Compound	Symmetry	Method	Remark	Result
strontium indium oxide (Sr6In2O)	Fm-3m, No. 225	MACE-MPA-0 (machine-learned potential)	-	lowest zone-center optical phonon frequency (negative if imaginary) -30.04 1/cm
Na-Be-Bi compound NaBe4Bi3	R-3m, No. 166	SevenNet-l3i5 (machine-learned potential)	doubtful: it relaxed to a cell whose proportions differ from the given one's by over 8%	lowest zone-center optical phonon frequency (negative if imaginary) 18.73 1/cm
MoAl3	P63/mmc	EAM (force field)	-	lowest zone-center optical phonon frequency (negative if imaginary) 60.54 1/cm
CaNi5Se6	C2/m	PET-OMat-S (machine-learned potential)	-	lowest zone-center optical phonon frequency (negative if imaginary) 43.35 1/cm
Ir-Co compound Ir3Co2	Cmmm, No. 65	r²SCAN	doubtful	lowest zone-center optical phonon frequency (negative if imaginary) 108.0 1/cm
barium calcium molybdenum oxide (BaCaMo2O8)	I-4, No. 82	SevenNet-l3i5 (machine-learned potential)	-	lowest zone-center optical phonon frequency (negative if imaginary) 71.92 1/cm
Al4N3P	Cm, No. 8	GGA-PBEsol	-	lowest zone-center optical phonon frequency (negative if imaginary) 140.6 1/cm; threshold energy for strong absorption (10 per micrometer) 3.630 eV; reflectivity at 589 nm 22.12 %; n(589 nm) 2.766; imaginary refractive index (589 nm) 0.152; n(193 nm) 2.631
C6H2B2F2Se4	P-1, No. 2	HSE06+D3(BJ)	-	lowest zone-center optical phonon frequency (negative if imaginary) 29.52 1/cm
Hf-Fe-Cu-Al compound Hf2FeCu3Al2	P3m1, No. 156	PET-OMat-S (machine-learned potential)	-	lowest zone-center optical phonon frequency (negative if imaginary) 91.71 1/cm
La2AlO2	I4/mmm	HSE	-	lowest zone-center optical phonon frequency (negative if imaginary) 110.8 1/cm
FeZn5Cd	Ama2	SevenNet-l3i5 (machine-learned potential)	-	lowest zone-center optical phonon frequency (negative if imaginary) 37.59 1/cm
cadmium zinc mercury sulfide (Cd4ZnHgS6)	P1, No. 1	Stillinger-Weber (force field)	-	lowest zone-center optical phonon frequency (negative if imaginary) 83.51 1/cm
YMnGe2	Cmcm	GGA-PBEsol	not the ground state	lowest zone-center optical phonon frequency (negative if imaginary) 57.99 1/cm
Ir-Ag compound IrAg6	I4/mmm, No. 139	PET-OMat-S (machine-learned potential)	-	lowest zone-center optical phonon frequency (negative if imaginary) 37.63 1/cm
KLaHf2O6	P4/mmm	GGA-PBEsol	-	lowest zone-center optical phonon frequency (negative if imaginary) -58.56 1/cm
Nb-Cr compound NbCr5	Cmmm, No. 65	SevenNet-l3i5 (machine-learned potential)	-	lowest zone-center optical phonon frequency (negative if imaginary) 101.0 1/cm
C4H5BrClN3	P-1, No. 2	rVV10	-	lowest zone-center optical phonon frequency (negative if imaginary) 47.98 1/cm
RuMo2Si2	C2/m	PET-OMat-S (machine-learned potential)	-	lowest zone-center optical phonon frequency (negative if imaginary) 100.5 1/cm
TaF3Br	C2/m	rVV10	-	lowest zone-center optical phonon frequency (negative if imaginary) 44.97 1/cm
InTaP2O8	C2/m	SevenNet-0 (machine-learned potential)	-	lowest zone-center optical phonon frequency (negative if imaginary) -52.02 1/cm
Mg2CoAs2O8	P-1	PET-OMat-S (machine-learned potential)	-	lowest zone-center optical phonon frequency (negative if imaginary) 73.80 1/cm
C6H3F5O3Se	P-1, No. 2	rVV10	-	lowest zone-center optical phonon frequency (negative if imaginary) 16.97 1/cm
Pd-Ni-Au-In compound PdNiAuIn	Pmmm, No. 47	PET-OMat-S (machine-learned potential)	-	lowest zone-center optical phonon frequency (negative if imaginary) 80.39 1/cm
CaLiAs	P-6m2	LDA	-	lowest zone-center optical phonon frequency (negative if imaginary) 109.6 1/cm
silver indium chloride (Ag2InCl5)	Cmcm, No. 63	SevenNet-0 (machine-learned potential)	-	lowest zone-center optical phonon frequency (negative if imaginary) 17.83 1/cm
Mo-Co-Al compound MoCo5Al2	R-3m, No. 166	MACE-MPA-0 (machine-learned potential)	-	lowest zone-center optical phonon frequency (negative if imaginary) 89.20 1/cm
aluminum zirconium titanium oxide (Al4ZrTiO10)	Amm2, No. 38	SevenNet-l3i5 (machine-learned potential)	-	lowest zone-center optical phonon frequency (negative if imaginary) -66.58 1/cm
yttrium scandium gallium oxide (Y4Sc3GaO12)	P-1, No. 2	MACE-MPA-0 (machine-learned potential)	-	lowest zone-center optical phonon frequency (negative if imaginary) 91.86 1/cm
C10H9BrN2O	P-1, No. 2	rVV10	-	lowest zone-center optical phonon frequency (negative if imaginary) 33.53 1/cm
Cd2Sn4Se5Te	P3m1, No. 156	PET-OMAD-S (machine-learned potential)	-	lowest zone-center optical phonon frequency (negative if imaginary) 32.61 1/cm
Ta-W-Ti-Cu compound TaW2Ti4Cu2	C2/m, No. 12	GGA-PBEsol	-	lowest zone-center optical phonon frequency (negative if imaginary) 98.38 1/cm
ZrHfSiGe	Pmmm, No. 47	MACE-MPA-0 (machine-learned potential)	-	lowest zone-center optical phonon frequency (negative if imaginary) 70.91 1/cm